Computed values

When Cu2NiSn3 in Cmmm is calculated with r2SCAN meta-GGA, the density is 8.218 g cm⁻³, the ⟨dNN⟩ is 2.636 Å, the a-axis lattice constant is 5.235 Å, the length of lattice vector b is 9.487 Å, the c-axis lattice parameter is 4.409 Å and the average Cu-site bond length (10 nearest neighbors) is 2.689 Å.

We ran r2SCAN meta-GGA on KLaO2 in P63/mmc and found that its density is 4.678 g cm⁻³, its ⟨dNN⟩ is 2.561 Å, its a-axis lattice constant is 3.703 Å, its c-axis lattice parameter is 12.56 Å and its average La-site bond length (6 nearest neighbors) is 2.454 Å. When KLaO2 (α-NaFeO2 type, R-3m) is measured, the density is 4.68 g/cm³ (powder, directly measured, not X-ray density).